| crystal | case | method | remark | result |
|---|---|---|---|---|
| interstitial H near the interface of orthorhombic Hf0.5Zr0.5O2(100) on amorphous Al2O3 | 1.4 Å into the orthorhombic Hf0.5Zr0.5O2 from interface 1, bonded to 1 O + 1 Zr at charge +1, bonded to 2 Hf + 1 Zr at charge -2 | DFT-r2SCAN | one site in one model; one charge is only metastable; the same calculation in HSE06 missed its lab check | transition level above valence band of orthorhombic Hf0.5Zr0.5O2 (-1/-2) 5.07 eV |
| an O vacancy with added N near the interface of orthorhombic Hf0.5Zr0.5O2(100) on amorphous SiO2 | 0.7 Å into the orthorhombic Hf0.5Zr0.5O2 from interface 1 | DFT-HSE06 | one site in one model; a metastable level; the defect moves or rebonds away from this site; includes a wider rearrangement of the stack; this method missed its lab check | transition level above valence band of orthorhombic Hf0.5Zr0.5O2 (+3/+2) 2.54 eV |